First-principles data

With DFT (r2SCAN), we obtain for BiPdS (space group P2₁3) a shear modulus of 33 GPa and a modulus of elasticity of 88 GPa.
With r2SCAN+rVV10, we obtain for ScIn3S6 (space group R-3) a shear modulus of 31 GPa and a modulus of elasticity of 82 GPa.
Calculations on KClO₂ (potassium chlorite) (space group Cmcm) with DFT (r2SCAN) yield a shear modulus of 9 GPa and a modulus of elasticity of 25 GPa.
With r2SCAN+rVV10, we obtain for BiScS₃ (space group Pnma) a shear modulus of 24 GPa and a modulus of elasticity of 61 GPa.